We ran DFT (PBEsol) on the band of the O-H stretch of weakly hydrogen-bonded OH bonded to Si (one mode per cell) at the reacting site before the step O-HfBr3* + H2S → O-HfBr2(SH)* + HBr (earlier: HfBr4 binds at O-H and loses Br as HBr) on α-cristobalite SiO2(101) with 4.9 single silanols per nm² (1.6 nm² cell) (remark: such values missed their lab check in r2SCAN+rVV10) and found that its harmonic frequency ω is 3428 cm-1.